DFT results

compound & case & functional & remark & absolute IR intensity A per cell (E-field perpendicular to the surface) [km/mol] \\
\hline
low-cristobalite SiO₂(101) (single-silanol coverage: 4.9 nm⁻²) & band of the Mo-O stretch of O bonded to Mo and Si (mixed with the Si-O stretch of O bonded to Mo and Si; one mode per cell) at the reacting site before the step O-MoCl4* + H2S → O-MoCl3(SH)* + HCl (earlier: MoCl5 binds at O-H and loses Cl as HCl), 1.6 nm² per periodic cell & rev-vdW-DF2 & not checked against measurements & 400 \\